Formula; Space group; Method; Formation energy [eV/atom]
MnSe2Te4Zn5; Cm; GGA-PBE; -0.5
copper scandium aluminum oxide Cu2ScAlO4; P-3m1; rSCAN; -2.4
lithium indium bismuth chloride LiInBiCl; P-6m2; GGA-PBE; -0.4
intermetallic Lu5Sn3; P6_3/mcm; GGA-PBEsol; -0.7